Simulation summary

C5H6CoO4 (No. 13) | r2SCAN+rVV10 | gap slope with pressure: -44.4 meV/GPa | calculated gap slope with log volume: 0.73 eV | calculated least direct gap slope with log volume: 0.75 eV | log moment slope with log volume: 0.07 | hydrostatic bulk modulus: 16.5 GPa